formula; symmetry; theory; remark; energy of mixing from AgBC4N4 and AgBC4P4 in the P-43m structure [meV/atom]
AgBC4P3N; R3m; DFT-r2SCAN; doubtful: the cell and its end members may not have kept one structure; -23.35